DFT results

At the r2SCAN+U level, cubic VZrKF6 [F-43m, cubic] shows a net spin moment of 0.00 μB/atom. According to r2SCAN, rhombohedral NpCe3O8 [R-3m, rhombohedral] (remark: the magnetic order is undecided) has a net spin moment of 0.25 μB/atom.